Simulation summary

Within r²SCAN with spin–orbit coupling, C14H24Cl12MnN8Nb6 (space group Fm-3m, cubic) is found to have a spin magnetisation of 0.06 T. Within r2SCAN meta-GGA, Pd5Se2 (space group C2/c, monoclinic) is found to have a volume of 16 Å³ per atom.